Calculated properties

formula, system, functional, remark, "EB(C 1s) (adsorbate-free surface E_vac = 0, calibrated to one experimental line) [eV]"
α-cristobalite SiO₂(101) surface with 4.9 single silanol groups per nm², "C atom (in C7H9MgO3; bonded to H, 2 C and Mg) of the adsorbed product of the step O-Mg(EtCp)* + O3 → O-Mg(EtCpO3)* (earlier: Mg(EtCp)2 binds at O-H and loses EtCp as EtCpH), surface coverage 0.61 nm⁻²", r²SCAN ΔSCF on r²SCAN+rVV10 geometries, "its lab check passed, but had no case like this; the product may have lower forms", 288.69